First-principles data

Calculations on Ag2Ni intermetallic (space group P-3m1) (at the lattice parameters of Pt2Ni) with GGA-PBEsol yield a calculated VBM–CBM gap of 0.00 eV.

With HSE, we obtain for Sr2MgPBi (space group P4/mmm) (remark: doubtful: it includes the strain energy of another functional's geometry) a formation enthalpy of -0.86 eV per atom.

With MS1, we obtain for the zinc titanium selenide Zn2TiSe4 (space group I-42m) a direction-averaged hole mass mh (harmonic mean) of 0.712 m0.

With r²SCAN+D3(BJ), we obtain for C12Cl8N4O2 (space group C2/m) a formation enthalpy of 0.00 eV per atom.

Experiment gives Mo2C (phase not stated) a density of 9.18 g/cm³ (pycnometry). Calculations on the molybdenum carbide Mo2C (space group Pnma) with r²SCAN yield a crystal density of 9.073 g/cm³, a mean nearest-neighbour (NN) spacing of 2.112 Å, a length of lattice vector a of 10.50 Å, a b-axis length of 3.047 Å, a unit-cell parameter c of 4.668 Å and an average Mo-site bond length (3 nearest neighbors) of 2.116 Å.

With GGA-PBEsol, we obtain for In3Y4Fe2 intermetallic (space group P2/m) (remark: without LO-TO splitting) a highest Γ-point phonon frequency of 280 cm^-1.

Calculations on Mn6NiBi2 intermetallic (space group P-62m) (ε_biax = -1% in the (10-10) plane) with HSE03 yield a mean atomic volume of 19.8 Å³ per atom.

Calculations on a 2D sheet of BiSbS3 with LDA yield an ionization potential (IP) of 6.12 eV.

With vdW-DF2, we obtain for B4N3P (space group Amm2) a B0 of 250 GPa.

With vdW-DF3-opt1, we obtain for Sn3Ga intermetallic (space group Pm-3m) (at the lattice parameters of Cu3Ga) a calculated VBM–CBM gap of 0.00 eV.

With r²SCAN, we obtain for the magnesium iridium zinc oxide MgIrZn2O6 (space group R3) (under an applied pressure of 15 GPa) a mean atomic volume of 9.7 Å³ per atom.

Calculations on the vanadium indium germanide V2InGe (space group P4/mmm) with PBEsol+DMFT yield a largest lasting magnetic moment of any d shell in the paramagnetic regime of 0.360 Bohr magnetons, a largest unscreened (instantaneous) d-shell local moment of 1.953 Bohr magnetons and a ratio of the quasiparticle effective mass to the band mass of 1.368.